Calculated properties

Q: What does r²SCAN give for LaZr₂Al (space group Cmcm)?
A: The average volume per atom is 26.4 A^3/atom.

Q: What does rVV10 give for C₁₀H₁₆N₂S₂ (space group P1̄) (P = 1 GPa)?
A: The harmonic mean of the directional hole effective masses is 1.736 m0.